First-principles data

formula, symmetry, functional, remark, ω_max(Γ) [cm^-1]
CuCo7, #225, DFT (PBEsol), without LO-TO splitting, 296